Computed values

We ran DFT-HSE06 on the (H_{i}–Sr_{La}) defect complex in A-La2O3 (charge -1, spin 1/2, about Cs symmetry, nucleus: La with 7 O at 2.32 to 2.77 Å, 4.78 Å from the atom with the most spin, mean of 2 alike) (remark: this charge is never the stable one; the isotropic part lacks core polarization) and found that its eigenvalue of the ¹³⁹La hyperfine interaction tensor with the smallest absolute value is 20.5 MHz, its intermediate-magnitude principal value of the HFC tensor A(¹³⁹La) is 20.6 MHz and its lanthanum-139 principal hyperfine constant Azz (largest in magnitude) is 31.8 MHz.